Crystal; Case; Theory; Remark; Result
reaction Ru(C6H6)(chd)* → Ru(C6H6)* + chd* on Al-terminated RuAl(100) precovered with 1.9 CH3CH(CH2)CH3 per nm²; 1.61 nm² cell, chd: 1,3-cyclohexadiene; harmonic transition-state theory on RPBE//rev-vdW-DF2; "no saddle, and the path may rise further; may be too fast, as any rise to the separated fragments isn't counted; the reactant is unbound in this method, so this means little"; "log10(kf/s⁻¹) at 200 °C -25.2; log10(kf/s⁻¹) at 300 °C -18.6; log10(kf/s⁻¹) at 400 °C -13.9"
reaction HfCpCl3* → HfCl3* + (Cp)* on Si-terminated HfSi(210) (axes b < c < a); -; harmonic transition-state theory on RPBE//rev-vdW-DF2; DFT didn't follow the whole path; "log10(kf/s⁻¹) at 200 °C 5.2; log10(kf/s⁻¹) at 300 °C 6.6; log10(kf/s⁻¹) at 400 °C 7.6; log10 of the site-normalized backward rate constant in s⁻¹ at unit coverages, 300 °C 2.8; log10 of the reaction probability per incident gas molecule at 300 °C -9.0"
reaction Ni(dmap)2* → Ni(CH3N(CH3)CHCH(CH3)O)(dmap)* + H* on Ni/Si-terminated NiSi(111) precovered with 1.3 dmap per nm²; 1.54 nm² cell, dmap: 1-dimethylamino-2-propoxide; harmonic transition-state theory on rev-vdW-DF2; "this method missed its lab check on clean surfaces' barriers; may be too fast, as any rise to the separated fragments isn't counted; further bonds break past the saddle"; "log10(kf/s⁻¹) at 200 °C -2.5; log10(kf/s⁻¹) at 300 °C 0.4; log10(kf/s⁻¹) at 400 °C 2.4; common logarithm of the reaction probability per surface collision from the gas phase at 300 °C, layer blocking not included 0.0"
reaction ScCp2Cl* → ScCpCl* + (Cp)* on Al/Sc-terminated Al3Sc(111) precovered with 6.9 CH3 per nm²; lateral cell area: 2.03 nm²; harmonic transition-state theory on RPBE//rev-vdW-DF2; "the barrier may be far too high, as the path may not begin at the reactant's lowest pose; DFT didn't follow the whole path; may be too fast, as any rise to the separated fragments isn't counted; the reactant is unbound in this method, so this means little"; "log10(kf/s⁻¹) at 200 °C -17.4; log10(kf/s⁻¹) at 300 °C -12.2; log10(kf/s⁻¹) at 400 °C -8.6"
bond-breaking step that turns adsorbed SiHF2 into adsorbed SiHF plus fluorine adatom on Co/Si-terminated CoSi2(110); -; harmonic transition-state theory on optB88-vdW//rev-vdW-DF2; the same calculation in rev-vdW-DF2 missed its lab check on barriers; "log10(kf/s⁻¹) at 200 °C 6.6; log10(kf/s⁻¹) at 300 °C 7.8; log10(kf/s⁻¹) at 400 °C 8.6; log10 of the site-normalized backward rate constant in s⁻¹ at unit coverages, 300 °C 10.0"
reaction Ru(CH3)Cp(CO)2* → RuCp(CO)2* + CH3* on Ru(0001) precovered with 7.5 CO per nm²; lateral cell area: 1.59 nm²; harmonic transition-state theory on r2SCAN+rVV10//rev-vdW-DF2; "the same calculation in rev-vdW-DF2 missed its lab check on clean surfaces' barriers; may be too fast, as any rise to the separated fragments isn't counted"; "log10(kf/s⁻¹) at 200 °C 8.9; log10(kf/s⁻¹) at 300 °C 9.6; log10(kf/s⁻¹) at 400 °C 10.1; common logarithm of the reaction probability per surface collision from the gas phase at 300 °C, layer blocking not included 0.0"
reaction Mo(N(CH3)2)4* + H* → Mo(N(CH3)2)3* + HN(CH3)2* on Si-terminated Mo5Si3(110); -; harmonic transition-state theory on r2SCAN+rVV10//rev-vdW-DF2; "the same calculation in rev-vdW-DF2 missed its lab check on barriers; a lower path, on which other bonds change too, may exist; a much lower path may exist"; "log10 of the forward rate coefficient in s⁻¹ per surface site at 200 °C, for unit coverages of the reactants -11.7; log10 of the forward rate coefficient in s⁻¹ per surface site at 300 °C, for unit coverages of the reactants -7.9; log10 of the forward rate coefficient in s⁻¹ per surface site at 400 °C, for unit coverages of the reactants -5.1; log10 of the site-normalized backward rate constant in s⁻¹ at unit coverages, 300 °C -13.9"
SiI3* → SiI2* + I* on the Si-terminated (10-11) surface of hexagonal MoSi2; -; harmonic transition-state theory on optB88-vdW//rev-vdW-DF2; "the same calculation in rev-vdW-DF2 missed its lab check on barriers; the surface itself rearranges; an adsorbate has partly split; further bonds break past the saddle"; "log10(kf/s⁻¹) at 200 °C 12.1; log10(kf/s⁻¹) at 300 °C 12.2; log10(kf/s⁻¹) at 400 °C 12.3"
reaction NiCp2* + H* → Ni(Cp)* + CpH* on Al-terminated Ni2Al3(10-11); -; harmonic transition-state theory on r2SCAN+rVV10//rev-vdW-DF2; "the same calculation in rev-vdW-DF2 missed its lab check on barriers; may include the slab's own magnetism; the path may rise further; only an estimate, as no saddle converged"; "log10 of the forward rate coefficient in s⁻¹ per surface site at 200 °C, for unit coverages of the reactants -5.4; log10 of the forward rate coefficient in s⁻¹ per surface site at 300 °C, for unit coverages of the reactants -2.1; log10 of the forward rate coefficient in s⁻¹ per surface site at 400 °C, for unit coverages of the reactants 0.2; log10 of the site-normalized backward rate constant in s⁻¹ at unit coverages, 300 °C -28.7"
H elimination from adsorbed CH4 to adsorbed CH3 on Si-terminated NbSi2(10-12) already carrying 7.8 CH3/nm²; lateral cell area: 1.53 nm²; harmonic transition-state theory on RPBE//rev-vdW-DF2; "the surface itself rearranges; may include a further rebuilding of the surface"; "log10(kf/s⁻¹) at 200 °C -5.8; log10(kf/s⁻¹) at 300 °C -3.1; log10(kf/s⁻¹) at 400 °C -1.2; common logarithm of the reaction probability per surface collision from the gas phase at 300 °C, layer blocking not included -16.9"
reaction Ir(MeCp)(cod)* → Ir(MeCp)* + cod* on Ir(211) precovered with 5.5 H per nm²; 1.82 nm² cell, cod: 1,5-cyclooctadiene; harmonic transition-state theory on rev-vdW-DF2; "this method missed its lab check on clean surfaces' barriers; an adsorbate's ring lies on the surface, and has nearly left its metal; the barrier may be far too high, as the path may not begin at the reactant's lowest pose; a lower path may have been missed; may be too fast, as any rise to the separated fragments isn't counted"; "log10(kf/s⁻¹) at 200 °C 4.7; log10(kf/s⁻¹) at 300 °C 6.1; log10(kf/s⁻¹) at 400 °C 7.1"
step ZrBr4* + SiI3* → ZrBr3* + SiBrI3* on the Si-terminated (021) facet of ZrSi2 (axes c < a < b); -; harmonic transition-state theory on rev-vdW-DF2; "this method missed its lab check on barriers; only an estimate, as no saddle converged"; "log10 of the forward rate coefficient in s⁻¹ per surface site at 200 °C, for unit coverages of the reactants 5.4; log10 of the forward rate coefficient in s⁻¹ per surface site at 300 °C, for unit coverages of the reactants 6.9; log10 of the forward rate coefficient in s⁻¹ per surface site at 400 °C, for unit coverages of the reactants 8.0"